First-principles data

GGA-PBE predicts that Zr₃Si₅C₈ (space group P3m1) has a formation energy per atom of -0.04 eV atom⁻¹.
GGA-PBEsol gives HNiO₂ (space group Cmcm) a formation energy per atom of -0.96 eV atom⁻¹. As measured, HNiO2 (phase not stated) has a formation enthalpy of -391.2 kJ/mol (298 K).